{"formula": "Li2CeMoF8", "sg": "P-1", "xc": "r2SCAN+U", "2p-projected electron count per F site in the occupied bands": 5.6, "occupied F 2p band centre relative to the VBM [eV]": -5.40}
{"formula": "Sr2Pt3InSn4", "sg": "P-4m2", "xc": "DFT (r2SCAN)", "5s-projected electron count per Sn site in the occupied bands": 1.4, "Sn 5s-band center vs. E_F (occupied states) [eV]": -7.74, "5p-projected electron count per Sn site in the occupied bands": 2.9, "Sn 5p-band center vs. E_F (occupied states) [eV]": -3.19}
{"formula": "La2PdCu3", "sg": "Pmm2", "xc": "DFT (r2SCAN)", "5d-projected electron count per La site in the occupied bands": 2.2, "La 5d-band center vs. E_F (occupied states) [eV]": -2.36, "4f-projected electron count per La site in the occupied bands": 0.2, "La 4f-band center vs. E_F (occupied states) [eV]": -2.12, "4d-projected electron count per Pd site in the occupied bands": 9.3, "Pd 4d-band center vs. E_F (occupied states) [eV]": -3.28}
{"formula": "LaMg5Rh6", "sg": "Cmmm", "xc": "DFT (r2SCAN)", "5d-projected electron count per La site in the occupied bands": 2.7, "La 5d-band center vs. E_F (occupied states) [eV]": -2.79, "4f-projected electron count per La site in the occupied bands": 0.4, "La 4f-band center vs. E_F (occupied states) [eV]": -1.72, "4d-projected electron count per Rh site in the occupied bands": 8.7, "Rh 4d-band center vs. E_F (occupied states) [eV]": -1.94}
{"formula": "NaY(PO4)F", "sg": "C2/m", "xc": "DFT (r2SCAN)", "4d-projected electron count per Y site in the occupied bands": 1.1, "occupied Y 4d band centre relative to the VBM [eV]": -3.35, "3p-projected electron count per P site in the occupied bands": 1.0, "occupied P 3p band centre relative to the VBM [eV]": -4.73, "2p-projected electron count per O site in the occupied bands": 5.0, "occupied O 2p band centre relative to the VBM [eV]": -2.34}
{"formula": "Am2O2At", "sg": "C2/m", "xc": "DFT (r2SCAN)", "6p-projected electron count per At site in the occupied bands": 5.1, "At 6p-band center vs. E_F (occupied states) [eV]": -3.98}
{"formula": "ThCo9Si2", "sg": "I41/amd", "xc": "DFT (r2SCAN)", "6d-projected electron count per Th site in the occupied bands": 3.2, "Th 6d-band center vs. E_F (occupied states) [eV]": -3.01, "5f-projected electron count per Th site in the occupied bands": 0.6, "Th 5f-band center vs. E_F (occupied states) [eV]": -1.98, "3d-projected electron count per Co site in the occupied bands": 7.8, "Co 3d-band center vs. E_F (occupied states) [eV]": -2.61}
{"formula": "Rb2VI5Br", "sg": "Fmm2", "xc": "r2SCAN+U+rVV10", "4p-projected electron count per Br site in the occupied bands": 5.4, "Br 4p-band center vs. E_F (occupied states) [eV]": -2.40}